crystal & method & remark & single-path hopping rate in the most favorable direction at 25 °C [s⁻¹] & single-path hopping rate in the most favorable direction at 100 °C [s⁻¹] & single-path hopping rate in the most favorable direction at 250 °C [s⁻¹] & single-path hopping rate in the most favorable direction at 400 °C [s⁻¹] \\
\hline
adsorbed Ni monomer on Ru(0001) with a complete H adlayer occupying the threefold fcc sites & transition-state theory on r2SCAN+rVV10 & this method missed its lab check on barriers & 550000 & 1.2e+07 & 4.3e+08 & 3.1e+09 \\